Computed values

With GFN1-xTB (tight binding), we obtain for Be3MgSeTe3 (space group R3m) (-0.8% uniaxial strain along [0001]) an energy difference ΔE with respect to the unstrained lattice of 0.698 meV per atom and a uniaxial tensile stress (negative in compression) of -1.307 GPa.
Calculations on CaO$_{2}$ (calcium peroxide) (space group C2/c, No. 15) ((001) plane strained biaxially by -3%) with r²SCAN yield an energy difference ΔE with respect to the unstrained lattice of 15.91 meV per atom and a ⟨σ$_{∥}$⟩ (tension positive) of -6.718 GPa.
Calculations on aluminum gallium oxide (Al$_{3}$GaO$_{6}$) (space group Pc, No. 7) (+2% [010] uniaxial strain) with PET-OMat-S (machine-learned potential) yield an energy difference ΔE with respect to the unstrained lattice of 3.622 meV per atom and a uniaxial tensile stress (negative in compression) of 6.362 GPa.
Calculations on V$_{2}$Mn$_{3}$Al intermetallic (space group Cmmm, No. 65) (uniaxial [100] strain of +1.6%, laterally clamped) with PET-OMat-S (machine-learned potential) yield an energy difference ΔE with respect to the unstrained lattice of 2.551 meV per atom and a uniaxial tensile stress (negative in compression) of 4.133 GPa.
With GGA-PBEsol, we obtain for cesium silver rhodium chloride (Cs$_{2}$AgRhCl$_{6}$) (space group P$\bar{3}$m1, No. 164) (+2% biaxial (10$\bar{1}$0) strain at constant perpendicular cell length) an energy difference ΔE with respect to the unstrained lattice of 1.681 meV per atom and a ⟨σ$_{∥}$⟩ (tension positive) of 0.454 GPa.
Calculations on half-Heusler PtHfGe ((111) plane strained biaxially by +2.4%) with r²SCAN yield an energy difference ΔE with respect to the unstrained lattice of 19.88 meV per atom and a ⟨σ$_{∥}$⟩ (tension positive) of 6.795 GPa.
Calculations on chalcopyrite CdSnP2 (space group I-42d) (+3% shear strain between [110] and [001]) with MACE-MPA-0 (machine-learned potential) yield an energy difference ΔE with respect to the unstrained lattice of 2.022 meV per atom and a shearing stress of 0.824 GPa.
With BLYP+D3(BJ), we obtain for α-silver gallium oxide (-3% [1$\bar{1}$00] uniaxial strain) an energy difference ΔE with respect to the unstrained lattice of 7.095 meV per atom and a uniaxial tensile stress (negative in compression) of -5.933 GPa.